Computed values

GaAs (F-43m) with 6.25% of the As atoms replaced by Te (1.4×10²¹ cm⁻³), periodically repeated neutral dopants, lattice constants fixed at the undoped r2SCAN values, no SOC / TASK on r2SCAN geometries (remark: not checked against measurements) / carrier group velocity at the Fermi surface divided by that of the pristine host band, corrected for the array's zone folding: 1 / spectral weight of the unfolded band at the Fermi surface: 98 % / site-projected band weight on Te (Fermi surface): 3.8 % / site-projected band weight at the Fermi surface (replaced atom, before doping): 2.4 %
bare (0001) face of beta-Si3N4, B atom (in BCl2; bonded to 2 Cl, and to N of the surface) of reacted BCl3 (split into BCl2 (on N and Si) and Cl (on Si)), at a coverage of 0.67/nm² / PBEsol ΔSCF on r2SCAN+rVV10 geometries (remark: its lab check passed, but had no case like this; the surface is metastable, as it has a lower form; other products may be lower; less sure, as electrons probably drifted into a level that the hole pulls down) / boron 1s ionisation energy referred to the adsorbate-free surface's vacuum level after calibration against a single measured line: 198.69 eV
3-atom molybdenum cluster supported on α-cristobalite SiO2(101) with Si-H groups at a coverage of 4.9 nm⁻², energetically best arrangement flat on the substrate / r2SCAN+rVV10 / shortest Mo-Mo distance in the cluster: 2.12 Å / min. distance to a surface hydrogen atom: 2.14 Å / Bader net charge on the supported cluster (positive = electron-deficient): 0.19 e / Hirshfeld net spin population N↑ − N↓ of the cluster: 1.9 Bohr magnetons / adhesion energy from a single-point free-cluster reference at the supported geometry (positive if bound): 0.92 eV
amorphous InGaZnO4 with a low mass density of 4.75 g cm⁻³, O atom (bonded to 2 In and 1 Ga; 3.18 Å from the defect) at interstitial H (charge +1; as a hydroxyl; nearest metals In at 2.6 Å, In at 2.6 Å, In at 3.0 Å, Ga at 3.0 Å and Zn at 3.3 Å) / LAK on r2SCAN geometries (remark: such values missed their lab check; a learned potential made the glass; the sign means little, as η is near 1) / nuclear quadrupole coupling constant C_Q of ¹⁷O: -5.13 MHz